Computed values

DFT (LDA) gives ScYN2 [C2/m] a volume of 12 Å³ per atom.